Formula & Space group & Case & Method & Mean radial displacement of the defect's first coordination shell (positive outward) [angstrom] & max. displacement of host atoms [angstrom] \\
\hline
AlIn$_3$Sb$_4$ & Amm2 & point defect V$_\text{In}^{×}$ (site 2 of 2), supercell size: 32 atoms & DFT-r2SCAN & -0.344 & 0.568 \\
Pt2NiSi4 & R-3m & neutral Si vacancy (9-fold site), 28-atom cell & DFT-r2SCAN & 0.030 & 0.113 \\
Zn7Al & P-6m2 & neutral Al vacancy, 48-atom cell & DFT-r2SCAN & -0.121 & 0.189 \\
LaTiSb2 & P4/nmm & neutral Ti vacancy, 32-atom cell & DFT-r2SCAN & -0.005 & 0.113 \\
AgPd$_{14}$Sc & P4/mmm & point defect V$_\text{Pd}^{×}$ (site 1 of 5), supercell size: 32 atoms & DFT-r2SCAN & -0.042 & 0.050 \\
NbTiBa$_2$O$_6$ & Fm$\bar{3}$m & point defect V$_\text{Nb}^{×}$, supercell size: 40 atoms & DFT-r2SCAN & 0.190 & 0.216 \\
Ti$_6$BP$_2$ & P$\bar{6}$2m & point defect V$_\text{Ti}^{×}$ (12-fold site), supercell size: 27 atoms & DFT-r2SCAN & -0.008 & 0.053 \\
Rb3PtH5 & P4/mbm & neutral H vacancy (6-fold site), 36-atom cell & DFT-r2SCAN & 0.072 & 0.107 \\
MoCrF$_6$ & R$\bar{3}$ & point defect V$_\text{Mo}^{×}$, supercell size: 32 atoms & DFT-r2SCAN & 0.193 & 0.194 \\
NaBa2Ni3O6 & Fmmm & neutral Ba vacancy (8-fold site), 24-atom cell & DFT-r2SCAN & 0.070 & 0.110 \\
IrZr$_6$Te$_2$ & P31m & point defect Ir$_\text{Te}^{×}$, supercell size: 27 atoms & DFT-r2SCAN & -0.107 & 0.175 \\
Al$_9$NbTi$_2$ & I4/mmm & point defect V$_\text{Ti}^{×}$, supercell size: 48 atoms & DFT-r2SCAN & -0.007 & 0.120 \\